Simulation summary

Formula & Symmetry & Theory & Remark & Formation energy from the elements [eV/atom] & experiment \\
\hline
rhombohedral sodium lanthanum titanate & R3 & r2SCAN meta-GGA & - & -3.3 & - \\
K2PdS2 & Cmc21 & r2SCAN meta-GGA & - & -1.1 & - \\
rhombohedral W$_2$Nb$_3$C$_5$ & R$\bar{3}$m & TM & doubtful: it includes the strain energy of another functional's geometry & -0.3 & - \\
Ru9Rh & P-6m2 & SevenNet-0 (machine-learned potential) & - & 0.0 & - \\
rhombohedral SnSHCl & R3m & r2SCAN meta-GGA & doubtful: it includes the strain energy of another functional's geometry & 0.0 & - \\
Sc4Pd3In & R-3m & DFT (PBEsol) & - & -0.8 & - \\
Pb4Zn4Se7Te & P3m1 & r2SCAN meta-GGA & - & -0.6 & - \\
tetragonal Ta$_3$MoC$_4$ & I4/mmm & r2SCAN meta-GGA & - & -0.5 & - \\
monoclinic Mn$_3$FePt$_4$ & P2/m & PET-OMat-S (machine-learned potential) & - & -0.3 & - \\
tetragonal Mg$_3$ZnN$_2$O & P4/mmm & TM & - & -1.2 & - \\
orthorhombic silver gallium selenide & Ibam & PET-OMat-S+D3(BJ) (machine-learned potential) & - & -0.3 & AgGaSe2 (I-42d): formation enthalpy = -239.4 kJ/mol, or -0.6203 eV/atom (298 K, EMF) \\
trigonal GeBi$_2$Sb$_2$S$_7$ & P$\bar{3}$m1 & r2SCAN meta-GGA & doubtful: it includes the strain energy of another functional's geometry & -0.3 & - \\